Calculations on a free-standing (110) film of 6 cation layers cut from rutile (P42/mnm) TiO2 (2×1 cell, bare, doped with 1 Ta for Ti and 1 N for O per 38 Å² cell, dopants in the middle layers) with r2SCAN on r2SCAN+rVV10 geometries (remark: not checked against measurements) yield a solution energy (taking up monoclinic TaON and giving off rutile TiO2) of 0.622 eV per Ta and an absolute difference in vacuum-level step between the doped and undoped films of 0.13 eV. Calculations on Al substituting for Si at the coincidence interface of Si-terminated NiSi2(111) with Si-terminated 3C-SiC(111) (substituting for Si 1.0 Å from the interface plane, one solute atom per 1.13 nm², matched at 9:13 surface cells, rotated by 13.9°, SiC strained by 2.9% and 2.9%) with r2SCAN (remark: not checked against measurements; an idealized interface, with no sites tried inside the SiC) yield a solute binding energy relative to a substitutional site in bulk NiSi₂, negative if bound of 0.66 eV. Calculations on the decomposition of CH₃N(CH₃)CHC(CH₂)O* into CH₃N(CH₂)CHC(CH₂)O* and H* over Ni/Si-terminated NiSi(010) (lattice constants ordered b < a < c) with r2SCAN+rVV10//rev-vdW-DF2 (remark: the same calculation in rev-vdW-DF2 missed its lab check) yield an activation energy from the adsorbed reactant of 1.34 eV. Calculations on diffusion of the interstitial O along the coincidence interface of tetragonal MoSi2(110) with Si-terminated 3C-SiC(111) (matched at 4:9 surface cells, rotated by 0.1°, SiC strained by -2% and -2.3%) with RPBE (remark: the same calculation in r2SCAN missed its lab check; an idealized interface) yield a segregation energy relative to the same defect in bulk MoSi₂ (negative = favourable) of -4.05 eV. Calculations on a substitutional In impurity at the Ti site in anatase TiO₂ (space group #141) with r2SCAN yield a net atomic charge of In from Bader analysis, defect charge state +2 of 2.02 e, a net atomic charge of In from Bader analysis, defect charge state +1 of 2.06 e, a net atomic charge of In from Bader analysis, defect charge state 0 of 2.06 e and a net atomic charge of In from Bader analysis, defect charge state -1 of 2.06 e. With r2SCAN, we obtain for a Ga atom (bonded to 4 O; to 5 O without the defect; 3.76 Å from the defect) at an O vacancy (charge +2; the missing O was bonded to 3 Ga; nearest metals Ga at 1.9 Å, Ga at 1.9 Å, Ga at 2.0 Å, Ga at 3.1 Å and Ga at 3.2 Å) in non-crystalline Ga₂O₃ (remark: such values missed their lab check; a learned potential made the glass) a gallium-71 quadrupolar coupling C_Q of -18.5 MHz and an EFG asymmetry parameter η of 0.40. With rev-vdW-DF2//r2SCAN+rVV10, we obtain for the reaction Al(CH3)3(g) → Al(CH3)2* + CH3* (dissociative adsorption; Al(CH3)2 goes to the N rest atom and CH3 to the In adatom) at an adatom and the nearest rest atom (bare In and bare N) on clean InN(0001̄)-(2×2) surface with In adatoms (1.30 nm² cell) (remark: not checked against measurements) an adsorption energy of the reactant before it reacts (negative values mean binding) of -2.44 eV and an energy change on going from the separated reactants to the product of -3.22 eV. Calculations on the band of the symmetric Si-C stretch of CH3 bonded to Si (one mode per cell) at the reacting site after the step O-H* + SiMe3(NMe2) → O-SiMe3* + HNMe2 on a-InGaZnO₄ (6.9 OH/nm²) (1.2 nm² cell) with rev-vdW-DF2 (remark: such values missed their lab check in r2SCAN+rVV10; one small patch, and a learned potential made the glass; the product may have lower forms) yield a harmonic frequency ω of 612 cm⁻¹. Calculations on AlH(CH₃)I on Al/Cu-terminated θ-CuAl₂(101) with r2SCAN+rVV10//rev-vdW-DF2 (remark: the same calculation in rev-vdW-DF2 missed its lab check on binding energies) yield a ΔG of adsorption at 200 °C and a pressure of 10 Pa, harmonic adsorbate model of -0.59 eV, a ΔG of adsorption at 300 °C and a pressure of 10 Pa, harmonic adsorbate model of -0.32 eV and a ΔG of adsorption at 400 °C and a pressure of 10 Pa, harmonic adsorbate model of -0.05 eV. Calculations on the band of the Si-O stretch of OH bonded to Si (mixed with the bend of OH bonded to Si; motion of the slab's own bonds; 5 modes per cell) at the reacting site before the step O-H* + Si(nPr)Cl3 → O-SiCl3* + C3H8 on alpha-cristobalite SiO₂ (101) surface carrying 4.9 × 10¹⁴ single silanols/cm² (1.6 nm² cell) with PBEsol (remark: not checked against measurements) yield an infrared intensity per cell for polarization perpendicular to the surface of 300 km/mol. With r2SCAN-D4//ωB97X-D3(BJ), we obtain for the gas-phase ion-pair formation e⁻ + Ti(NMe2)2(OH)2 → Ti(NMe2)(OH)2⁻ + NMe2⁺ (rearranged) + e⁻ (remark: not checked against measurements; a ground state's spin is unsure) a thermodynamic threshold (T = 0 K) of 9.05 eV. Calculations on the etch step COF2(g) → COF (on 1 P) + F (on 1 In) (COF2 breaking its C-F bond) on bare InP(110) (1.47 nm² cell) with RPBE//r2SCAN+rVV10 (remark: not checked against measurements; the path starts from an adduct; the saddle covers only a later part of the step; the saddle covers only part of the step) yield an activation energy of the reverse reaction of 0.60 eV.